[DFT (PBEsol)] 2H-WS2 (space group P63/mmc), interstitial H, 2H polytype, at the measured lattice, charge 0, Cs symmetry, local vibrational mode: the 3rd highest of 4, a bend or wag of H across its bond to S: ω_harm = 481 cm-1
[PBEsol at r²SCAN's lattice] rutile titanium dioxide (space group P4_2/mnm, tetragonal), H_i-H_i associate, charge +2, C1 symmetry, local vibrational mode: the 2nd highest of 4, mainly a stretch of O-H (remark: the perfect host has unstable modes in r2SCAN): ω_harm = 3280 cm-1
[DFT (PBEsol)] H-saturated Si(100)-2×1 (two H per dimer, one on each Si), band of the antisymmetric Mo-Cl stretch of Cl bonded to Mo (the higher in wavenumber of 2 such; one mode per cell) at the reacting site after the step Si-H* + MoCl5 → Si-MoCl4* + HCl, 1.2 nm² per periodic cell (remark: the product may have lower forms): harmonic vibrational wavenumber ν̃ = 436 cm-1
[HSE06 at r²SCAN's lattice] monoclinic zirconia, La_Zr-H_i associate, charge -2, C1 symmetry, local vibrational mode: the 2nd highest of 3: vibrational wavenumber in the harmonic approximation using a cell with 72 sites and a single k point = 1243 cm-1
[r²SCAN+rVV10] clean Si0.75Ge0.25(001)-2×1, band of the wag of SiH2 bonded to two Si (mixed with the twist of SiH2 bonded to two Si; one mode per cell) at the reacting site after the step Si2H6(g) → Si2H5* + H* (at the two atoms of one dimer (bare Si and bare Si)), 2.4 nm² per periodic cell (remark: the product may have lower forms): harmonic vibrational wavenumber ν̃ = 646 cm-1
[r2SCAN meta-GGA] HfSiO4 (space group I41/amd), N on O's site, charge -1, Cs symmetry, local vibrational mode: the highest of 2, mainly a stretch of Si-N (remark: its lab check passed, but had no case like this; may lie within the host's longitudinal optical band): ω_harm = 1138 cm-1, harmonic wavenumber for ²⁸Si → ³⁰Si substitution at a site 1.65 Å from the N atom of the defect = 1133 cm-1
[HSE06 at r²SCAN's lattice] 4H-silicon carbide, Al_Si-F_i associate, 4H polytype, charge 0, Cs symmetry, local vibrational mode: the highest of 4, mainly a stretch of C-F (remark: may lie within the host's longitudinal optical band): ω_harm = 1022 cm-1
[r²SCAN+rVV10] a-SiO2 terminated by OH at an areal density of 4.1 nm⁻², band of the rock of CH3 bonded to N (mixed with the antisymmetric N-C stretch of CH3 bonded to N; the 4th highest in wavenumber of 6 such; one mode per cell) at the reacting site after the step O-H* + SiMe2(NMe2)2 → O-SiMe(NMe2)2* + CH4, 1.5 nm² per periodic cell (remark: such values missed their lab check in r2SCAN+rVV10; one small patch, and a learned potential made the glass; the product may have lower forms): harmonic vibrational wavenumber ν̃ = 1062 cm-1, harmonic band position after H → D exchange = 828 cm-1
[DFT (PBEsol)] clean Si0.5Ge0.5(001)-2×1, band of the antisymmetric Si-H stretch of SiH3 bonded to Si (one mode per cell) at the reacting site after the step SiH4(g) → SiH3* + H* (at the two atoms of one dimer (bare Si and bare Si)), 2.5 nm² cell (remark: the product may have lower forms): harmonic vibrational wavenumber ν̃ = 2150 cm-1
[rev-vdW-DF2] Ir(111), with a quarter layer of O in fcc hollows (2×2), band of the symmetric Ir-O stretch of O bonded to three Ir (4 modes per cell), 1.0 nm² cell (remark: such values missed their lab check in r2SCAN+rVV10): intensity-weighted mean harmonic frequency = 519 cm-1
[RPBE at r²SCAN's lattice] wurtzite gallium nitride, Sc_Ga-H_i associate, charge -1, Cs symmetry, local vibrational mode: the highest of 4, mainly a stretch of Sc-H: ω_harm = 1600 cm-1
[rev-vdW-DF2] OH-terminated α-Al2O3(0001) with 15.3 bridging OH nm⁻², band of the antisymmetric deformation of CH3 bonded to Si (mixed with the antisymmetric deformation of CH3 bonded to N; 4 modes per cell) at the reacting site after the step O-H* + SiMe2(NMe2)2 → O-SiMe2(NMe2)* + HNMe2, 1.4 nm² per periodic cell (remark: such values missed their lab check in r2SCAN+rVV10; the product may have lower forms): intensity-weighted mean harmonic frequency = 1427 cm-1
[r²SCAN+rVV10] β-Si3N4(0001) covered with NH2 (6.0 nm⁻²) and NH (6.0 nm⁻²), band of the symmetric N-H stretch of NH2 bonded to Si (one mode per cell) at the reacting site after the step N-H* + MoF6 → N-MoF5* + HF, 1.5 nm² per periodic cell (remark: such values missed their lab check in r2SCAN+rVV10; the product may have lower forms): harmonic vibrational wavenumber ν̃ = 3505 cm-1, fundamental frequency in the Morse oscillator model = 3348 cm-1, harmonic band position after H → D exchange = 2535 cm-1
[DFT (PBEsol)] otherwise hydrogen-passivated Si0.25Ge0.75(001)-2×1 surface, band of the antisymmetric deformation of GeH3 bonded to Si (4 modes per cell) at the reacting site after the step Ge2H6(g) → GeH3* + GeH3* (at the two atoms of one dimer (bare Si and bare Si)), 2.5 nm² per periodic cell (remark: the product may have lower forms): intensity-weighted mean harmonic frequency = 842 cm-1
[r2SCAN meta-GGA] CuAu-I ordered InGaAs2 (space group P-4m2, tetragonal), C_As defect, In and Ga in alternate (001) planes (the real alloy is mostly random), charge -1, C2v symmetry, local vibrational mode: the 2nd highest of 3: ω_harm = 533 cm-1, vibrational wavenumber in the harmonic approximation using a cell with 64 sites and a single k point = 538 cm-1, harmonic LVM frequency (defect carbon as ¹³C instead of ¹²C) = 513 cm-1
[PBEsol at r²SCAN's lattice] monoclinic hafnium oxide (space group P2_1/c, monoclinic), Mg_Hf-N_O associate, charge +2, at a 3-fold site of O, C1 symmetry, local vibrational mode: the highest of 2, mainly a stretch of O-N (remark: its lab check passed, but had no case like this): ω_harm = 1158 cm-1
[HSE06 at r²SCAN's lattice] MgO (magnesium oxide) (space group Fm-3m, cubic), H_i-H_i associate, charge 0, C3v symmetry, local vibrational mode: the highest of 4, mainly a stretch of H-H (remark: the structure may be metastable in r2SCAN; the structure changed as it relaxed; rough, as the stretch pulls hard on its neighbours): vibrational wavenumber in the harmonic approximation using a cell with 78 sites and a single k point = 3439 cm-1
[rev-vdW-DF2] AlN(10-10) with NH2 and H coadsorbed one per site on all first-layer Al and N atoms respectively, band of the antisymmetric N-H stretch of weakly hydrogen-bonded NH2 bonded to Al (6 modes per cell), 0.9 nm² per periodic cell: intensity-weighted mean harmonic frequency = 3445 cm-1
[ωB97X-D3(BJ)] gaseous SnClI⁺, doublet, cation of: chloroiodotin: harmonic wave number ν̃ of vibration 1 of 3 in order of increasing energy = 117 cm-1, harmonic wave number ν̃ of vibration 2 of 3 in order of increasing energy = 173 cm-1, harmonic wave number ν̃ of vibration 3 of 3 in order of increasing energy = 362 cm-1
[ωB97X-D3(BJ)] gaseous Zr(NH2)⁺, triplet, cation of: amidozirconium: harmonic wave number ν̃ of vibration 1 of 6 in order of increasing energy = 395 cm-1, harmonic wave number ν̃ of vibration 2 of 6 in order of increasing energy = 623 cm-1, harmonic wave number ν̃ of vibration 3 of 6 in order of increasing energy = 718 cm-1, harmonic wave number ν̃ of vibration 4 of 6 in order of increasing energy = 1518 cm-1, harmonic wave number ν̃ of vibration 5 of 6 in order of increasing energy = 3507 cm-1, harmonic wave number ν̃ of vibration 6 of 6 in order of increasing energy = 3593 cm-1
[r²SCAN+rVV10] H-saturated Ge(100)-2×1 (two H per dimer, one on each Ge), band of the rock of CH3 bonded to Si (mixed with the antisymmetric Si-C stretch of CH3 bonded to Si; the 2nd highest in wavenumber of 3 such; 2 modes per cell) at the reacting site after the step Ge-H* + SiMe3(NMe2) → Ge-SiMe3* + HNMe2, 1.3 nm² per periodic cell (remark: the product may have lower forms): intensity-weighted mean harmonic frequency = 748 cm-1
[ωB97X-D3(BJ)] gaseous Sc(SH)⁻, doublet, anion of: (sulfanyl)scandium: harmonic wave number ν̃ of vibration 1 of 3 in order of increasing energy = 285 cm-1, harmonic wave number ν̃ of vibration 2 of 3 in order of increasing energy = 420 cm-1, harmonic wave number ν̃ of vibration 3 of 3 in order of increasing energy = 2693 cm-1
[ωB97X-D3(BJ)] gaseous RuCl(CO)⁺, triplet, cation of: carbonylchlororuthenium: harmonic wave number ν̃ of vibration 1 of 6 in order of increasing energy = 113 cm-1, harmonic wave number ν̃ of vibration 2 of 6 in order of increasing energy = 386 cm-1, harmonic wave number ν̃ of vibration 3 of 6 in order of increasing energy = 449 cm-1, harmonic wave number ν̃ of vibration 4 of 6 in order of increasing energy = 463 cm-1, harmonic wave number ν̃ of vibration 5 of 6 in order of increasing energy = 473 cm-1, harmonic wave number ν̃ of vibration 6 of 6 in order of increasing energy = 2270 cm-1
[PBEsol at r²SCAN's lattice] β-gallium oxide (space group C2/m, monoclinic), Al_Ga-H_i associate, charge +1, at a 6-fold site of Ga, Cs symmetry, local vibrational mode: the highest of 2, mainly a stretch of O-H: ω_harm = 3421 cm-1
[ωB97X-D3(BJ)] gaseous OsBr3⁺, triplet, cation of: osmium tribromide: harmonic wave number ν̃ of vibration 1 of 6 in order of increasing energy = 53 cm-1, harmonic wave number ν̃ of vibration 2 of 6 in order of increasing energy = 79 cm-1, harmonic wave number ν̃ of vibration 3 of 6 in order of increasing energy = 80 cm-1, harmonic wave number ν̃ of vibration 4 of 6 in order of increasing energy = 299 cm-1, harmonic wave number ν̃ of vibration 5 of 6 in order of increasing energy = 362 cm-1, harmonic wave number ν̃ of vibration 6 of 6 in order of increasing energy = 362 cm-1
[ωB97X-D3(BJ)] gaseous SbHBr⁻, singlet, anion of: bromohydridoantimony: harmonic wave number ν̃ of vibration 1 of 3 in order of increasing energy = 214 cm-1, harmonic wave number ν̃ of vibration 2 of 3 in order of increasing energy = 585 cm-1, harmonic wave number ν̃ of vibration 3 of 3 in order of increasing energy = 1901 cm-1
[ωB97X-D3(BJ)] gaseous CF2Br⁻, singlet, anion of: bromodifluoromethyl radical: harmonic wave number ν̃ of vibration 1 of 6 in order of increasing energy = 98 cm-1, harmonic wave number ν̃ of vibration 2 of 6 in order of increasing energy = 187 cm-1, harmonic wave number ν̃ of vibration 3 of 6 in order of increasing energy = 374 cm-1, harmonic wave number ν̃ of vibration 4 of 6 in order of increasing energy = 624 cm-1, harmonic wave number ν̃ of vibration 5 of 6 in order of increasing energy = 979 cm-1, harmonic wave number ν̃ of vibration 6 of 6 in order of increasing energy = 1092 cm-1